Within LDA, the (110) surface plane of ordered SrMg0.5Zn0.5 (space group P4/mmm, tetragonal) (13.7 Å film) (remark: doubtful: it includes the strain energy of another functional's geometry) is found to have a surface energy of 0.58 J/m2.
Ga_Al^0 (site 1 of 2) in GaAl2N3 (space group C2/m, monoclinic) (48-atom cell) was studied in HSE06, where its mean outward shift of the defect site's first shell of neighbours equals 0.036 Å and its largest shift of a host atom equals 0.039 Å.
Within PBEsol, a (100)-oriented film of RhPdAs (about 8 Å thick (on the ordered crystal's own axes), with Co for the outermost Rh) is found to have a magnetic moment of 0.03 μB/atom.
Within r2SCAN, MnCo3Fe6Ni6 (space group I4mm, tetragonal) is found to have a density of states within about 0.4 eV of the Fermi level of 0.824 states/eV per atom, a spin polarisation near the Fermi level of -65.16 %, a largest spin moment on one atom of 3.457 μB and an energy of mixing from Mn2Fe3Ni3 and Co2Fe3Ni3 in the P4mm structure of 22.75 meV/atom.
Within r2SCAN+rVV10, the (10-10) surface of NbPdSi (space group P-62m) (9.2 Å film) is found to have a surface energy of 2.40 J/m2.
The (10-10) surface of Mg3ZrCu4 (space group R-3m) (3.8 Å film) was studied in PBEsol, where its density of states within about 0.2 eV of the Fermi level equals 0.698 states/eV per atom.
Within PBEsol, Ce_Mo in Mo3Ir (space group Pm-3n, cubic) (1 in 24) is found to have a density of states within about 0.4 eV of the Fermi level of 1.072 states/eV per atom.
The (010) surface plane of LuMoO4Cl (space group P-1, triclinic) (11.9 Å film) was studied in HSE06, where its electron affinity equals 4.85 eV.
Within PBEsol, ordered Ba0.5Ca0.5As (space group P-6m2, hexagonal) is found to have a shear modulus (Hill average) of 24.08 GPa, a Young's modulus (Hill average) of 60.87 GPa, an elastic constant C11 of 72.79 GPa, an elastic constant C12 of 34.23 GPa, an elastic constant C13 of 24.41 GPa and an elastic constant C33 of 75.25 GPa.
Within WC, the (11-20) surface plane of Hg2Zn2SeTe3 (space group P3m1, trigonal) (10.9 Å film) is found to have a computed band gap of 0.85 eV.
Within vdW-DF3-opt1, Se substituting for Te (5-fold site) in TaCoTe2 (space group P21/c) (1 in 16) (remark: doubtful: it includes the strain energy of another functional's geometry) is found to have a substitution energy of -0.50 eV.
Within r2SCAN, the (10-10) surface of In3P2As (space group P63mc) (7.3 Å film) is found to have an ionization potential of 5.24 eV.
A (11-20)-oriented film of SrPtAs (about 11 Å thick (on the ordered crystal's own axes), with Ba for the outermost Sr) was studied in r2SCAN, where its work function equals 3.17 eV.
Within r2SCAN, Zn substituting for V in zircon-type ScVO4 (space group I41/amd) (1 in 6) is found to have a net spin moment of the cell of 3 μB and a largest spin moment on one atom of 0.583 μB.
Within r2SCAN-L, a neutral H interstitial in Hf6N5 (space group C2/m) (33-atom cell) is found to have a density of states within about 0.4 eV of the Fermi level of 0.339 states/eV per atom.
Within r2SCAN+rVV10, V_Ni^0 in Sc4NiCu3 (space group P4/mmm, tetragonal) (32-atom cell) is found to have a density of states within about 0.4 eV of the Fermi level of 0.698 states/eV per atom.
Ca3Ni4In4 (space group I-43m, cubic) was studied in PBEsol, where its density of states within about 0.4 eV of the Fermi level equals 0.625 states/eV per atom, its shear modulus (Hill average) equals 26.17 GPa, its Young's modulus (Hill average) equals 70.36 GPa, its elastic constant C11 equals 96.72 GPa, its elastic constant C12 equals 64.45 GPa and its elastic constant C44 equals 36.20 GPa.
The (010) surface plane of nickel metavanadate (space group Amm2, orthorhombic) (5.3 Å film) was studied in PBEsol+U, where its largest spin moment on one atom equals 1.664 μB.
A sheet of GeBi2Se4 (space group R-3m) (1 layer) was studied in HSE12, where its computed smallest direct gap equals 1.662 eV.
O_i^0 in RuCo2Ni (space group P4/mmm, tetragonal) (32-atom cell) was studied in PBEsol+DMFT, where its largest lasting moment of a d shell in the paramagnet equals 0.898 μB and its largest instantaneous moment of a d shell equals 1.683 μB.
Within Stillinger-Weber (force field), the (010) surface of CdZnSeTe (space group Cc) (17.2 Å film) is found to have a surface energy of 0.75 J/m2.
Within HSE06, a (10-11)-oriented film of Zr3O2 (about 12 Å thick) (remark: doubtful: this k-mesh is coarse for a metal) is found to have a work function of 2.78 eV.
Within HSE06, Pt4ZnAl3 (space group I4/mmm, tetragonal) (remark: doubtful: it includes the strain energy of another functional's geometry) is found to have a formation energy of -1.03 eV/atom.
Within r2SCAN+rVV10, S_O (site 2 of 3) in yavapaiite-type BaZrP2O8 (1 in 32) is found to have a substitution energy of 2.76 eV.
Within PBEsol, Ir3Co2 (space group R-3m, rhombohedral) is found to have a transverse speed of sound in a polycrystal of 3.284 km/s and an elastic Debye temperature of 464.0 K.
Within HSE06, the (100) surface plane of Y2RhNiAl (space group Imm2, orthorhombic) (6.2 Å film) is found to have a computed band gap of 0.00 eV.
An ultrathin sheet of Tl2ZrBr6 (space group R-3, rhombohedral) (2 layers) was studied in HSE06, where its computed band gap equals 3.65 eV.
Within rVV10, an ultrathin sheet of AlPSe3 (space group R3, rhombohedral) (2 layers) is found to have a cleavage energy of 0.38 J/m2.
Within BLYP, the (001) surface plane of MgPd2Ag6 (space group C2/m, monoclinic) (18.0 Å film) (remark: doubtful) is found to have a density of states within about 0.2 eV of the Fermi level of 0.249 states/eV per atom.
The (010) surface plane of Cs2BaCd2Se4 (space group C2/m, monoclinic) (6.7 Å film) was studied in HISS+SOC, where its computed band gap equals 1.45 eV.
Se_O (site 1 of 4) in BaNb7O9 (space group P4/mmm, tetragonal) (1 in 18) was studied in r2SCAN, where its density of states within about 0.4 eV of the Fermi level equals 0.229 states/eV per atom.
Within LDA, Ga_Sn in PbSnS2 (space group R-3m, rhombohedral) (1 in 8) is found to have a computed gap between filled and empty levels of 0.000 eV.